Simulation summary

Q: What does DFT-PBEsol give for γ-Ni2Zn11?
A: The K_0 is 120 GPa.

Task: estimate the DFT-r2SCAN result for Cd5Te4S (space group R3m).
Answer: K_0 43 GPa

Task: estimate the r2SCAN+rVV10 result for Ba5YO6 (space group C2/m, monoclinic).
Answer: K_0 86 GPa

Q: What does DFT-r2SCAN give for Gd2Te4O11 (space group C2/c, monoclinic)?
A: The K_0 is 59 GPa.

Task: estimate the r2SCAN+rVV10 result for PrCoB (space group P4/nmm, tetragonal).
Answer: K_0 67 GPa

Q: What does DFT-r2SCAN give for Cu2SiTe3 (space group Cc, monoclinic)?
A: The K_0 is 58 GPa.

Q: What does r2SCAN+rVV10 give for BiVSb14Te24 (space group Cm, monoclinic)?
A: The K_0 is 31 GPa.

Q: What does DFT-r2SCAN give for Sn4P3 (space group R-3m)?
A: The K_0 is 54 GPa.

Q: What does DFT-r2SCAN give for Fe3Rh (space group Fm-3m, cubic)?
A: The K_0 is 205 GPa.

Q: What does DFT-r2SCAN give for VMo2C2 (space group R-3m)?
A: The K_0 is 293 GPa.

Q: What does DFT-r2SCAN give for AgGe15Te8Se8 (space group P1, triclinic)?
A: The K_0 is 28 GPa.

Q: What does DFT-r2SCAN give for LiNbWO6 (space group R3, rhombohedral)?
A: The K_0 is 85 GPa.

Q: What does r2SCAN+rVV10 give for ScAsTe3 (space group P21/m, monoclinic)?
A: The K_0 is 30 GPa.

Task: estimate the DFT-r2SCAN result for MnRhAl2 (space group I4/mmm, tetragonal).
Answer: K_0 142 GPa

Task: estimate the DFT-r2SCAN result for LuOsB2 (space group Pnma, orthorhombic).
Answer: K_0 230 GPa

Q: What does r2SCAN+rVV10 give for CaLaZn4 (space group Imm2, orthorhombic)?
A: The K_0 is 54 GPa.

Task: estimate the r2SCAN+rVV10 result for Y7Sn3C2 (space group I4/mmm, tetragonal).
Answer: K_0 79 GPa

Q: What does r2SCAN+rVV10 give for Sc4BSe3 (space group Cmmm, orthorhombic)?
A: The K_0 is 94 GPa.

Task: estimate the DFT-r2SCAN result for MnPd2 (space group Cmmm, orthorhombic).
Answer: K_0 153 GPa

Q: What does DFT-r2SCAN give for LaMg4Pd2 (space group P42/mnm)?
A: The K_0 is 62 GPa.

Task: estimate the DFT-r2SCAN result for Hf8Zr7TaO32 (space group P1, triclinic).
Answer: K_0 221 GPa

Task: estimate the DFT-r2SCAN result for orthorhombic perovskite CaOsO3.
Answer: K_0 199 GPa

Task: estimate the DFT-PBEsol result for L12 TaRh3.
Answer: K_0 294 GPa

Task: estimate the DFT-r2SCAN result for lanthanum gallium garnet (space group Ia-3d, cubic).
Answer: K_0 161 GPa